Q: What does rev-vdW-DF2//r2SCAN+rVV10 give for the reaction C6H6 → C6H5* + H* (by C-H scission) on clean W(110) (1.13 nm² supercell) (remark: r2SCAN+rVV10 missed its lab check on barriers)?
A: The activation barrier (from the adsorbed state) is 0.84 eV and the transition-state energy (relative to the separated reactants) is -1.66 eV.

Q: What does rev-vdW-DF2//r2SCAN+rVV10 give for the reaction Hf(NMe2)4 → Hf(NMe2)3* + NMe2* (dissociative adsorption) on clean (101) facet of anatase TiO$_{2}$ (1.16 nm² surface cell) (remark: r2SCAN+rVV10 missed its lab check on barriers; a higher saddle may lie on the way; a lower path may exist; crowded by its periodic images)?
A: The activation barrier (from the adsorbed state) is 0.64 eV, the transition-state energy (relative to the separated reactants) is -2.30 eV, the reverse barrier is 0.08 eV and the overall barrier (largest rise from any state to a later one) is 0.64 eV.

Q: What does rev-vdW-DF2//r2SCAN+rVV10 give for the reaction AsH2C(CH3)3(g) → AsHC(CH3)3* + H* (dissociative adsorption; AsHC(CH3)3 goes to the Si atom and H to the Ge atom) at the two atoms of one dimer (bare Si and bare Ge) on H-terminated Si(001)-(2×1) except at the reaction site (2.36 nm² surface cell) (remark: r2SCAN+rVV10 missed its lab check on barriers)?
A: The activation barrier (from the adsorbed state) is 0.55 eV, the transition-state energy (relative to the separated reactants) is -0.68 eV and the reverse barrier is 1.38 eV.

Task: estimate the ωB97M-V//r2SCAN+rVV10 result for the reaction MoOCl3* + H2 → MoHCl3(OH)* on amorphous SiO$_{2}$ at 4.1 OH per nm² with surface O-MoOCl$_{3}$* formed via O-H* + MoOCl$_{4}$ → O-MoOCl$_{3}$* + HCl (1.45 nm² supercell) (remark: not checked against measurements; one patch of a glass that a learned potential made; the slab has a lower form).
Answer: activation barrier (from the adsorbed state) 2.40 eV, transition-state energy (relative to the separated reactants) 2.37 eV and reaction energy (from the separated reactants to the adsorbed products) 0.99 eV

Task: estimate the r2SCAN+rVV10 result for the etch step *Al + *OH + HF(g) + NH3(g) → *Al-F + H2O(g) + NH3(g) (HF turning OH into H2O, with NH3 as the proton's relay) on hydroxylated Al$_{2}$O$_{3}$(0001) facet (alpha phase, bridge-site OH at 15.3 per nm²) (1.37 nm² surface cell) (remark: not checked against measurements; a lower path may exist; a surface atom is also pulled from its site).
Answer: activation barrier (from the adsorbed state) 1.62 eV, transition-state energy (relative to the separated reactants) 0.28 eV and reverse barrier (from an intermediate) 0.42 eV

Task: estimate the RPBE//r2SCAN+rVV10 result for the reaction AsH3(g) → AsH2* + H* (dissociative adsorption; AsH2 goes to the Si atom and H to the Sb atom) at the two atoms of one dimer (bare Si and bare Sb) on clean Si(001)-(2×1) (2.36 nm² surface cell) (remark: r2SCAN+rVV10 missed its lab check on barriers; a barrierless path may exist; a lower path may exist; the adsorbed state is at another site).
Answer: activation barrier (from the adsorbed state) 1.11 eV

Q: What does HSE06-D3(BJ)//r2SCAN+rVV10 give for the reaction AcOH → OAc* + H* (by O-H scission; AcOH = acetic acid) on amorphous MoO$_{3}$ slab with a surface OH density of 4.1 per nm², modeling the native oxide on molybdenum (1.46 nm² supercell) (remark: r2SCAN+rVV10 missed its lab check on barriers; a lower path may exist; one patch of a glass that a learned potential made)?
A: The activation barrier (from the adsorbed state) is 0.63 eV and the transition-state energy (relative to the separated reactants) is -0.29 eV.

Q: What does RPBE//r2SCAN+rVV10 give for the reaction NH2* → NH* + H* (decomposition of an adsorbed fragment; the group's H moves to a surface C atom that is two bonds from its site) at two neighbouring top atoms (C-NH2 and bare C) on otherwise H-covered (000$\bar{1}$) surface of 4H-SiC (0.98 nm² surface cell) (remark: r2SCAN+rVV10 missed its lab check on barriers)?
A: The activation barrier is 1.05 eV and the reverse barrier is 1.43 eV.

Task: estimate the HSE06-D3(BJ)//r2SCAN+rVV10 result for the reaction Si2H5* → SiH2* + SiH3* (decomposition of an adsorbed fragment; the group's SiH3 moves to a surface Si atom that is three or more bonds from its site, and its Si atom bonds to a surface Si atom that is bonded to its site) at neighbouring atoms of two dimers in one row (Si-Si2H5 and Si-H) on otherwise clean Si(001)-2×1 (2.36 nm² cell) (remark: r2SCAN+rVV10 missed its lab check on barriers; a bare dimer is flat rather than buckled in some state; a spin crossing wasn't calculated; an unconfirmed saddle).
Answer: activation barrier 0.85 eV and reverse barrier 1.59 eV

Task: estimate the RPBE//r2SCAN+rVV10 result for the reaction O-H* + MoO2Cl2 → O-MoO2Cl* + HCl (first ligand exchange) on hydroxylated monoclinic HfO2(001), with 7.6 bridging OH per nm² (1.06 nm² cell) (remark: r2SCAN+rVV10 missed its lab check on barriers; a lower path may exist).
Answer: activation barrier (from the adsorbed state) 1.40 eV, transition-state energy (relative to the separated reactants) 1.18 eV and reverse barrier (from the adsorbed products) 1.22 eV

Q: What does ωB97M-V//r2SCAN+rVV10 give for the reaction N-H* + SiMe3Cl → N-SiMe3* + HCl (first ligand exchange) on β-Si3N4(0001) with 6.0 NH2 and 6.0 NH per nm² (1.50 nm² cell) (remark: r2SCAN+rVV10 missed its lab check on barriers)?
A: The activation barrier (from the adsorbed state) is 1.10 eV, the transition-state energy (relative to the separated reactants) is 0.63 eV, the reverse barrier (from an intermediate) is 0.53 eV and the overall barrier (largest rise from any state to a later one, desorption included) is 1.10 eV.

Q: What does r2SCAN+rVV10 give for the etch step *Sr + *OH + HF(g) + H2O(g) → *Sr-F + H2O(g) + H2O(g) (HF turning OH into H2O, with H2O as the proton's relay, with its F going to Sr) on hydroxylated tetragonal SrTiO3(001), SrO-ended, with 3.3 OH that bridge two Sr and 3.3 lattice OH per nm² (1.21 nm² surface cell) (remark: not checked against measurements; a higher saddle may lie on the way; the saddle covers only a later part of the step; the saddle may be that of another motion; the surface is metastable, as it has a lower form)?
A: The activation barrier (from the start of the path) is 0.04 eV, the transition-state energy (relative to the separated reactants) is -2.46 eV and the overall barrier (largest rise from any state to a later one, desorption included) is 1.73 eV.

Task: estimate the rev-vdW-DF2//r2SCAN+rVV10 result for the reaction SiMe3(NHSiMe3) → hmds* + H* (by N-H scission; SiMe3(NHSiMe3) = hexamethyldisilazane) on clean Cu(111) (0.88 nm² supercell) (remark: r2SCAN+rVV10 missed its lab check on barriers; crowded by its periodic images).
Answer: activation barrier (from the adsorbed state) 1.85 eV and transition-state energy (relative to the separated reactants) 1.21 eV

Task: estimate the HSE06-D3(BJ)//r2SCAN+rVV10 result for the reaction MoCl4* + H2 → MoHCl3* + HCl on hydroxylated monoclinic ZrO2(-111), with 4.5 bridging OH per nm², carrying the product of MoCl5 → MoCl4* + Cl* (1.33 nm² supercell) (remark: not checked against measurements; an unconfirmed saddle; the precursor's own reaction is doubtful; the reference surface relaxed to a lower form).
Answer: activation barrier (from the adsorbed state) 1.59 eV and transition-state energy (relative to the separated reactants) 1.43 eV

Q: What does r2SCAN+rVV10 give for the reaction aniline → NHPh* + H* (by N-H scission, with the H going to the surface's O) on Ru(0001)-(2×2)-O (0.25 ML, hcp sites) (1.01 nm² supercell) (remark: this method missed its lab check on barriers; the saddle may be that of another motion)?
A: The activation barrier (from the adsorbed state) is 0.93 eV and the transition-state energy (relative to the separated reactants) is -0.85 eV.